Computed values

With r²SCAN, we obtain for Ta4Nb3Rh [#123] a calculated Eg of 0.00 eV. With r2SCAN+rVV10, we obtain for Rb3Y2NpTe6 [#12] a 5s-projected electron count per Te site in the occupied bands of 1.7, a mean energy of the filled tellurium 5s states measured from the valence band edge of -10.52 eV, a 5p-projected electron count per Te site in the occupied bands of 4.8 and a mean energy of the filled tellurium 5p states measured from the valence band edge of -2.15 eV. With r²SCAN, we obtain for TlCuSc2S4 [#63] an average electron effective mass of 0.82 m_0. With r2SCAN+SOC, we obtain for K2Se2S [#36] a valence-band spin-splitting energy of 0.00 meV, a coefficient α of the SOC-induced valence-band spin splitting of 0.06 eV Å, a CB spin splitting of 0.00 meV and a spin-splitting coefficient α for conduction electrons of 0.24 eV Å. Calculations on Y2Cu2GeSi [P-6m2] with r²SCAN yield a Fermi-level density of states of 0.35 per eV per atom. With r²SCAN, we obtain for Y4Cu3Zn [#47] a reflectivity at 450 nm of 37 %, a reflectivity at 550 nm of 40 %, a reflectivity at 633 nm of 44 % and a reflectivity at 650 nm of 46 %. Calculations on CaPbMgCl6 [#163] with r2SCAN+rVV10 yield a hull distance of 34 meV per atom, an atomization energy per atom of 3.80 eV atom⁻¹, a calculated density of 3.35 g/cm3 and an E_form (SOC) of -2.097 eV atom⁻¹. Calculations on C15H9N3O2 [#2] with r2SCAN+rVV10 yield a calculated minimum direct band gap of 2.74 eV. With r2SCAN+U shifted to the HSE06 gap, we obtain for BaMn(SO4)2 [P321] a n(0) of 1.62, an ε∞ of 2.64, an index of refraction n for 589 nm light of 1.64, a long-wavelength Δn of 0.008, a birefringence (λ = 589 nm) of 0.009 and an Abbe number Vd of 73. Calculations on Mg2AuZn3 [#69] with r²SCAN yield an interband ε2 at 0.5 eV of 100, an interband ε2 at 0.75 eV of 69, an interband ε2 at 1 eV of 39, an interband ε2 at 1.25 eV of 21, an interband ε2 at 1.5 eV of 16 and an interband ε2 at 2 eV of 18. With r2SCAN+rVV10, we obtain for Na4UZr3Te8 [#166] a 6d-projected electron count per U site in the occupied bands of 2.5, a 5f-projected electron count per U site in the occupied bands of 3.1, a normalized first moment of the occupied U 5f projected density of states about EF of -0.97 eV, a 4d-projected electron count per Zr site in the occupied bands of 2.9, a normalized first moment of the occupied Zr 4d projected density of states about EF of -2.84 eV and a 5s-projected electron count per Te site in the occupied bands of 1.7. Calculations on CuSn(NH3)2(OH)6 [#2] with r2SCAN+U+rVV10 yield a hull distance of 12 meV per atom, a calculated density of 3.19 g/cm3 and an E_form (SOC) of -0.942 eV atom⁻¹. Calculations on Cu2AuGeS4 [I-42m] with r²SCAN yield a 3d-projected electron count per Cu site in the occupied bands of 9.7, a normalized first moment of the occupied Cu 3d projected density of states about EF of -2.13 eV, a 5d-projected electron count per Au site in the occupied bands of 9.6, a normalized first moment of the occupied Au 5d projected density of states about EF of -3.55 eV, a 4s-projected electron count per Ge site in the occupied bands of 1.3 and a normalized first moment of the occupied Ge 4s projected density of states about EF of -10.56 eV. With r2SCAN+rVV10, we obtain for Ge3Te4 [#12] a mean Bader basin volume V_Bader of Ge of 18.6 Å3 and a mean Bader basin volume V_Bader of Te of 34.4 Å3. Calculations on Pt5GeAs [#123] with r²SCAN yield an absorption cross section per unit volume of a small sphere in water from 400 to 700 nm of 9.7 μm²/μm³ and an absorption cross section per unit volume of a small sphere in water from 700 to 1350 nm of 2.6 μm²/μm³. With r2SCAN+U, we obtain for CdCoF6 [R-3] a mh* (ab plane) of 7.0 m_0. Calculations on Bi2InTe4 [#166] with r2SCAN+rVV10 yield a volume of 33.6 A^3/atom. Calculations on YbBi2S4 [#62] with r²SCAN yield a 5d-projected electron count per Yb site in the occupied bands of 1.6, a 4f-projected electron count per Yb site in the occupied bands of 13.8, a mean energy of the filled ytterbium 4f states measured from the valence band edge of -0.10 eV, a 6s-projected electron count per Bi site in the occupied bands of 1.9, a mean energy of the filled bismuth 6s states measured from the valence band edge of -11.43 eV and a 6p-projected electron count per Bi site in the occupied bands of 2.2. Calculations on La2CoNiSn4 [#38] with r²SCAN yield a shear modulus of 39.7 GPa, a Young's modulus of 102 GPa, a ν of 0.28, a calculated density of 7.61 g/cm3, an incompressibility K of 77.0 GPa and a universal elastic anisotropy (AU) of 0.20. Calculations on TaRh9Sn2 [P4/mmm] with r²SCAN yield a plasma frequency of 4.24 eV, a vF,rms of 4.03 ×10⁵ m/s, a figure of merit ρ0λ of 11.5 ×10⁻¹⁶ Ω m², a minimum plasma frequency of 3.31 eV, a maximum Drude plasma frequency of 4.63 eV and an electrical resistivity times electron mean free path (ρ·λ) for transport along the best axis of 9.74 ×10⁻¹⁶ Ω m². Calculations on La5MgAl4 [#123] with r²SCAN yield a magnetic polarization J of 0.013 T and a DOS spin polarization at EF of 7 %. Calculations on SrAg2Te2 [Pnma] with r2SCAN+rVV10 yield a 4d-projected electron count per Ag site in the occupied bands of 9.9, a mean energy of the filled silver 4d states measured from the valence band edge of -4.39 eV, a 5s-projected electron count per Te site in the occupied bands of 1.8, a mean energy of the filled tellurium 5s states measured from the valence band edge of -11.20 eV, a 5p-projected electron count per Te site in the occupied bands of 5.1 and a mean energy of the filled tellurium 5p states measured from the valence band edge of -2.56 eV. Calculations on La2MnTaN5 [#36] with r²SCAN yield an orbital-resolved DOS at EF for La 5d (eV⁻¹ per La atom) of 0.078, an orbital-resolved DOS at EF for La 4f (eV⁻¹ per La atom) of 0.026, an orbital-resolved DOS at EF for Mn 3d (eV⁻¹ per Mn atom) of 0.26, an orbital-resolved DOS at EF for Ta 5d (eV⁻¹ per Ta atom) of 0.18 and an orbital-resolved DOS at EF for N 2p (eV⁻¹ per N atom) of 0.039. With r²SCAN, we obtain for YRuRhGa2 [#119] an absorption cross section per unit volume of a small sphere in water from 400 to 700 nm of 20 μm²/μm³ and an absorption cross section per unit volume of a small sphere in water from 700 to 1350 nm of 5.5 μm²/μm³.